{"formula": "Sr2PtZn", "sg": "P21/m", "xc": "PET-OMat-S (machine-learned potential)", "G_VRH [GPa]": 16.59, "VRH-averaged elastic modulus E [GPa]": 42.42, "ν_H": 0.278, "polycrystalline longitudinal sound velocity [km/s]": 2.951, "transverse sound velocity v_t of the polycrystalline aggregate [km/s]": 1.636, "θ_D^el [K]": 176.2}
{"formula": "VZnCd2In3", "sg": "C2/m, monoclinic", "xc": "SevenNet-l3i5 (machine-learned potential)", "G_VRH [GPa]": 10.81, "VRH-averaged elastic modulus E [GPa]": 29.97, "ν_H": 0.386, "polycrystalline longitudinal sound velocity [km/s]": 2.834, "transverse sound velocity v_t of the polycrystalline aggregate [km/s]": 1.222, "θ_D^el [K]": 145.7}
{"formula": "Au3Cu", "sg": "Pmmn", "xc": "EAM (force field)", "G_VRH [GPa]": 33.10, "VRH-averaged elastic modulus E [GPa]": 92.60, "ν_H": 0.399, "polycrystalline longitudinal sound velocity [km/s]": 3.379, "transverse sound velocity v_t of the polycrystalline aggregate [km/s]": 1.386, "θ_D^el [K]": 186.2}
{"formula": "ZnSiSbP", "sg": "I212121", "case": "on the lattice of ZnSiSbAs", "xc": "PBEsol", "G_VRH [GPa]": 37.04, "VRH-averaged elastic modulus E [GPa]": 89.51, "ν_H": 0.208, "polycrystalline longitudinal sound velocity [km/s]": 4.878, "transverse sound velocity v_t of the polycrystalline aggregate [km/s]": 2.961}
{"formula": "Ba3Bi4O9", "sg": "R32, rhombohedral", "xc": "MACE-MPA-0 (machine-learned potential)", "G_VRH [GPa]": 17.18, "VRH-averaged elastic modulus E [GPa]": 42.92, "ν_H": 0.249, "polycrystalline longitudinal sound velocity [km/s]": 2.757, "transverse sound velocity v_t of the polycrystalline aggregate [km/s]": 1.593, "θ_D^el [K]": 189.8}
{"formula": "MnAu4In3", "sg": "I4/mmm, tetragonal", "xc": "MACE-MPA-0 (machine-learned potential)", "G_VRH [GPa]": 7.50, "VRH-averaged elastic modulus E [GPa]": 21.83, "elastic stiffness coefficient c11 [GPa]": 96.53, "elastic stiffness coefficient c12 [GPa]": 71.28, "elastic stiffness coefficient c13 [GPa]": 74.91, "elastic stiffness coefficient c33 [GPa]": 88.60}
{"formula": "TiFe5B2", "sg": "Immm, orthorhombic", "xc": "PET-OMat-S (machine-learned potential)", "G_VRH [GPa]": 75.13, "VRH-averaged elastic modulus E [GPa]": 198.1, "ν_H": 0.318, "polycrystalline longitudinal sound velocity [km/s]": 6.400, "transverse sound velocity v_t of the polycrystalline aggregate [km/s]": 3.306, "θ_D^el [K]": 502.8}
{"formula": "AuCo2InSn4", "sg": "P-3m1, trigonal", "xc": "MACE-MPA-0 (machine-learned potential)", "G_VRH [GPa]": 37.04, "VRH-averaged elastic modulus E [GPa]": 96.41, "elastic stiffness coefficient c11 [GPa]": 129.9, "elastic stiffness coefficient c12 [GPa]": 54.52, "elastic stiffness coefficient c13 [GPa]": 48.83, "elastic stiffness coefficient c33 [GPa]": 167.2}
{"formula": "hcp aluminum", "measured": "Al (Fm-3m): Young's modulus 71 GPa (in tension), longitudinal speed of sound 6220 m/s, transverse speed of sound 3.13 km/s (polycrystal, commercial purity foil, ultrasonic velocity); Al (fcc, Fm-3m): shear modulus 25 GPa (298 K); Al (phase not stated): Poisson's ratio 0.34 (polycrystal, 73 K, annealed)", "xc": "EAM (force field)", "G_VRH [GPa]": 31.61, "VRH-averaged elastic modulus E [GPa]": 84.10, "total energy with respect to the Pm-3n structure [meV atom⁻¹]": 16.65, "ν_H": 0.330, "polycrystalline longitudinal sound velocity [km/s]": 6.831, "transverse sound velocity v_t of the polycrystalline aggregate [km/s]": 3.440}
{"formula": "MgHg2Zn2Se5", "sg": "R3m", "case": "on the lattice of CdHg2Zn2Se5", "xc": "PBEsol", "G_VRH [GPa]": 17.72, "VRH-averaged elastic modulus E [GPa]": 47.58, "elastic stiffness coefficient c11 [GPa]": 73.25, "elastic stiffness coefficient c12 [GPa]": 38.58, "elastic stiffness coefficient c13 [GPa]": 34.81, "elastic stiffness coefficient c33 [GPa]": 91.95}
{"formula": "Pt2Pb5", "sg": "R-3m", "xc": "PET-OMAD-S (machine-learned potential)", "G_VRH [GPa]": 12.89, "VRH-averaged elastic modulus E [GPa]": 36.11, "elastic stiffness coefficient c11 [GPa]": 76.35, "elastic stiffness coefficient c12 [GPa]": 47.63, "elastic stiffness coefficient c13 [GPa]": 54.81, "elastic stiffness coefficient c33 [GPa]": 76.61}
{"formula": "CaLi", "sg": "Pm-3m, cubic", "xc": "SevenNet-0 (machine-learned potential)", "G_VRH [GPa]": 7.30, "VRH-averaged elastic modulus E [GPa]": 18.56, "elastic stiffness coefficient c11 [GPa]": 21.22, "elastic stiffness coefficient c12 [GPa]": 9.66, "elastic stiffness coefficient c44 [GPa]": 8.53, "ν_H": 0.271}